First-principles data

1. ZrTiNb (P-6m2): LAK (remark: doubtful: it includes the strain energy of another functional's geometry) ΔH_mix relative to ZrTi₂ (P6̄m2) and ZrNb₂ (P6̄m2) 28.57 meV/atom
2. hexagonal Zr₂Ti₃Nb (No. 187): optB88-vdW (remark: doubtful: it includes the strain energy of another functional's geometry) ΔH_mix relative to ZrTi₂ (P6̄m2) and ZrNb₂ (P6̄m2) 14.57 meV/atom
3. hexagonal Zr₂TiNb₃ (No. 187): DFT-LDA (remark: doubtful: it includes the strain energy of another functional's geometry) ΔH_mix relative to ZrTi₂ (P6̄m2) and ZrNb₂ (P6̄m2) 15.56 meV/atom